We ran PBEsol on cubic Li3Bi (space group Fm-3m) and found that its hole mass (harmonic mean over directions) is 0.216 m_e.